Neutral nitrogen in an interstitial position in cubic ScCu4Al (space group No. 216) (24-atom cell) was studied in DFT-LDA, where its density of states within about 0.4 eV of the Fermi level equals 0.332 states/eV per atom.

The (100) surface of Nb5V (space group C2/m) (4.8 Å film) was studied in r²SCAN+SOC, where its density of states within about 0.2 eV of the Fermi level equals 0.722 states/eV per atom.

Within PET-OMat-S (machine-learned potential), the (10-11) surface of Nb7Mn6 (space group R-3m) (4.2 Å film) is found to have a surface energy of 2.7 J/m².

Within HSE06 hybrid DFT, a (11-20)-oriented surface of rhombohedral PrAlH6 (space group No. 166) (6.3 Å film) is found to have an electron affinity of 2.8 eV.

Within DFT (PBEsol), a silver atom occupying a palladium lattice site (site 1 of 3) in orthorhombic La2Pd3Si3 (space group No. 59) (1 in 12) is found to have a density of states within about 0.4 eV of the Fermi level of 0.594 states/eV per atom.

A (10-10)-oriented surface of trigonal SrCa2Te3 (space group No. 164) (11.8 Å film) was studied in HSE06 hybrid DFT, where its electron affinity equals 2.8 eV.

Within vdW-DF2, an ultrathin sheet of GaSe2 is found to have an ionization potential of 5.1 eV.

The (100) surface of AuCu2In4 (space group C2/m) (10.7 Å film) was studied in HISS, where its work function equals 4.3 eV.

A neutral strontium vacancy in orthorhombic SrHf2N3 (space group No. 71) (30-atom cell, from the pure elements) was studied in r²SCAN+SOC (remark: doubtful: it includes the strain energy of another functional's geometry), where its defect formation energy equals 1.4 eV.

Within DFT (PBEsol), a neutral iridium-on-tungsten antisite defect (site 1 of 3) in tetragonal W4IrCuAl10 (space group No. 123) (32-atom cell, from the pure elements) is found to have a defect formation energy of -1.1 eV.

Within vdW-DF-C09, a (100) surface slab of VZnGa2 (about 9 Å thick, with Nb for the outermost V) is found to have a density of states within about 0.2 eV of the Fermi level of 0.738 states/eV per atom, a spin polarisation near the Fermi level of 0.39 % and a largest spin moment on one atom of 0.254 μB.

Within r2SCAN meta-GGA, a neutral strontium vacancy (site 2 of 2) in trigonal Sr3ScTi2O9 (space group No. 164) (30-atom cell) is found to have a density of states within about 0.4 eV of the Fermi level of 0.585 states/eV per atom.